Calculated properties

| formula | symmetry | system | theory | remark | result |
|---|---|---|---|---|---|
| cubic nickel monoaluminide | P2_13 | - | PBEsol | - | density of electronic states g(E) within roughly 0.2 eV on either side of the Fermi level 0.292 states/eV per atom |
| orthorhombic copper(II) metasilicate | Pmn2_1 | at 0.5 GPa | PBE+D3(BJ) | - | density of electronic states g(E) within roughly 0.2 eV on either side of the Fermi level 0.369 states/eV per atom |
| rhombohedral CuAlTi2O6 | R3 | -2.25% biaxial strain in the (0001) plane | PBEsol | - | computed band-gap energy 1.02 eV |
| Ba3In2O6 | I4/mmm | -2.4% biaxial strain in the (100) plane | LDA | - | mh* (harmonic average over directions) 1.042 mₑ |
| tetragonal Si3GeSn2 | I-4m2 | - | SevenNet-l3i5 (machine-learned potential) | - | lowest optical phonon frequency at Γ (imaginary shown as negative) 76.43 1/cm |
| trigonal In3GaAl2N6 | P3m1 | -1% uniaxial strain along [0001] | PBEsol | doubtful: the gap is so narrow that the bands may be inverted | CBM effective mass 0.10 mₑ |
| orthorhombic PbMgF4 | Pmn2_1 | - | WC | doubtful: it includes the strain energy of another functional's geometry | formation energy from the elements -2.77 eV/atom |
| InAlPAs | R3m | -2% biaxial strain in the (0001) plane | PBEsol | - | strain energy per atom 8.925 meV/atom; half-trace of the in-plane stress tensor (compression negative) -3.027 GPa |
| tetragonal WCoCuAl | P4mm | -1% uniaxial strain along [100] | PBEsol | - | density of electronic states g(E) within roughly 0.2 eV on either side of the Fermi level 0.581 states/eV per atom; mean Fermi velocity ⟨vF⟩ 3.545 10⁵ m/s; strain energy per atom 0.816 meV/atom; applied uniaxial stress (σ > 0 for tension) -1.875 GPa |
| monoclinic ordered Ge0.5Si0.5O2 | C2 | +3% biaxial strain in the (001) plane | PBEsol+D3(BJ) | - | computed band-gap energy 4.33 eV |
| orthorhombic ordered Sn0.5Si0.5SF | Pmn2_1 | - | rev-vdW-DF2 | - | mh* (harmonic average over directions) 1.187 mₑ |
| trigonal TiSiC2 | P3m1 | -0.8% biaxial strain in the (0001) plane | PET-OMAD-S (machine-learned potential) | - | cell volume per atom 11.5 A^3/atom |